Computed values

formula, case, functional, remark, activation energy from the adsorbed state [eV]
clean Ru(0001) surface, "reaction NiCp2 → C10H9Ni* + H* (by C-H scission; NiCp2 = bis(cyclopentadienyl)nickel), in-plane cell area 1.01 nm²", optB88-vdW//r2SCAN+rVV10, r2SCAN+rVV10 missed its lab check on barriers; crowded by its periodic images; the adsorbed molecule has a nearly broken bond, 0.31